| compound | symmetry | case | theory | result |
|---|---|---|---|---|
| MgZnGa | F-43m | - | r2SCAN+rVV10 | V/N 18.5 Å3/atom |
| Ba1 Nb1 O6 Sc1 Sr1 | Cm, #8 | (001) biaxial strain, ε = +1% | r2SCAN+D3(BJ)-ATM | strain energy 2.600 meV/atom; average in-plane stress (tensile positive) 3.053 GPa |